Calculated properties

an optimally tuned hybrid (PBE-based) run on magnesite (MgCO3) (R-3c) finished: calculated difference between the minimum direct gap and the fundamental gap with the optimally tuned hybrid functional = 0.45 eV, tuned fraction of short-range exact exchange = 36.6 %, second central moment of the Wannier function used in the tuning procedure = 1.65 Å²
an optimally tuned hybrid (PBE-based, with a spin-orbit correction) run on Y2ZrO5 (Pnma) finished: calculated difference between the minimum direct gap and the fundamental gap with the optimally tuned hybrid functional = 0.00 eV
an optimally tuned hybrid (PBE-based, with a spin-orbit correction) run on K2BaSnTe4 (I-42m) finished: calculated difference between the minimum direct gap and the fundamental gap with the optimally tuned hybrid functional = 0.06 eV
an optimally tuned hybrid (PBE-based, with a spin-orbit correction) run on Cu3PS4 (Pmn21) finished: calculated difference between the minimum direct gap and the fundamental gap with the optimally tuned hybrid functional = 0.08 eV
an optimally tuned hybrid (PBE-based, with a spin-orbit correction) run on Sn(OH)Br (C2/m, no. 12) finished: calculated difference between the minimum direct gap and the fundamental gap with the optimally tuned hybrid functional = 0.03 eV
an optimally tuned hybrid (PBE-based, with a spin-orbit correction) run on ZrOTe (P4/nmm) finished: calculated difference between the minimum direct gap and the fundamental gap with the optimally tuned hybrid functional = 0.19 eV
an optimally tuned hybrid (PBE-based, with a spin-orbit correction) run on SrZnB2O5 (C2, no. 5) finished: calculated difference between the minimum direct gap and the fundamental gap with the optimally tuned hybrid functional = 0.53 eV
an optimally tuned hybrid (PBE-based, with a spin-orbit correction) run on Al5As3Se3 (Cm, no. 8) finished: calculated difference between the minimum direct gap and the fundamental gap with the optimally tuned hybrid functional = 0.12 eV
an optimally tuned hybrid (PBE-based, with a spin-orbit correction) run on Na6SrBr8 (Fm-3m, no. 225) finished: calculated difference between the minimum direct gap and the fundamental gap with the optimally tuned hybrid functional = 0.00 eV
an optimally tuned hybrid (PBE-based, with a spin-orbit correction) run on barium antimonate (P-31m, no. 162) finished: calculated difference between the minimum direct gap and the fundamental gap with the optimally tuned hybrid functional = 0.08 eV
an optimally tuned hybrid (PBE-based, with a spin-orbit correction) run on strontium zinc oxide (Pnma, no. 62) finished: calculated difference between the minimum direct gap and the fundamental gap with the optimally tuned hybrid functional = 0.00 eV
an optimally tuned hybrid (PBE-based, with a spin-orbit correction) run on Cs3GeTe3 (C2/c, no. 15) finished: calculated difference between the minimum direct gap and the fundamental gap with the optimally tuned hybrid functional = 0.00 eV
an optimally tuned hybrid (PBE-based) run on boron nitride (Fmm2, no. 42) finished: calculated difference between the minimum direct gap and the fundamental gap with the optimally tuned hybrid functional = 1.29 eV, tuned fraction of short-range exact exchange = 30.7 %, second central moment of the Wannier function used in the tuning procedure = 1.32 Å²
an optimally tuned hybrid (PBE-based, with a spin-orbit correction) run on ZnBeTe2 (P-4m2, no. 115) finished: calculated difference between the minimum direct gap and the fundamental gap with the optimally tuned hybrid functional = 0.25 eV
an optimally tuned hybrid (PBE-based, with a spin-orbit correction) run on CsCu5S3 (Pmma, no. 51) finished: calculated difference between the minimum direct gap and the fundamental gap with the optimally tuned hybrid functional = 0.01 eV
an optimally tuned hybrid (PBE-based, with a spin-orbit correction) run on Ga2TeS2 (I4_1md, no. 109) finished: calculated difference between the minimum direct gap and the fundamental gap with the optimally tuned hybrid functional = 0.02 eV
an optimally tuned hybrid (PBE-based, with a spin-orbit correction) run on Ca3PbS4 (Pmmm, no. 47) finished: calculated difference between the minimum direct gap and the fundamental gap with the optimally tuned hybrid functional = 0.00 eV
an optimally tuned hybrid (PBE-based) run on (C4H3O2N2F)(C2H3OF3) (P21) finished: calculated difference between the minimum direct gap and the fundamental gap with the optimally tuned hybrid functional = 0.00 eV, tuned fraction of short-range exact exchange = 42.3 %, second central moment of the Wannier function used in the tuning procedure = 4.58 Å²
an optimally tuned hybrid (PBE-based, with a spin-orbit correction) run on Mg2CdSe3 (Cc, no. 9) finished: calculated difference between the minimum direct gap and the fundamental gap with the optimally tuned hybrid functional = 0.00 eV
an optimally tuned hybrid (PBE-based, with a spin-orbit correction) run on BaGe6N8 (Imm2, no. 44) finished: calculated difference between the minimum direct gap and the fundamental gap with the optimally tuned hybrid functional = 0.36 eV
an optimally tuned hybrid (PBE-based, with a spin-orbit correction) run on Sr6GaN5 (P6_3/mcm, no. 193) finished: calculated difference between the minimum direct gap and the fundamental gap with the optimally tuned hybrid functional = 0.00 eV
an optimally tuned hybrid (PBE-based, with a spin-orbit correction) run on Be2Si2As3P (C2, no. 5) finished: calculated difference between the minimum direct gap and the fundamental gap with the optimally tuned hybrid functional = 0.08 eV
an optimally tuned hybrid (PBE-based) run on Ca2Ni3O8 (C2/m) finished: calculated difference between the minimum direct gap and the fundamental gap with the optimally tuned hybrid functional = 0.23 eV, tuned fraction of short-range exact exchange = 14.8 %, second central moment of the Wannier function used in the tuning procedure = 0.95 Å²
an optimally tuned hybrid (PBE-based, with a spin-orbit correction) run on BaPbSi2O6 (P21) finished: calculated difference between the minimum direct gap and the fundamental gap with the optimally tuned hybrid functional = 0.08 eV